Calculated properties

GGA-PBE run on Na2ZnSe2 (Ibam), N substituting for Se, 12.5% N finished: total spin moment per cell = 1 μB
AM05 run on Ni₂Fe (#139), (110) face, 5.3 Å film finished: magnetization M = 1.39 Bohr magnetons per atom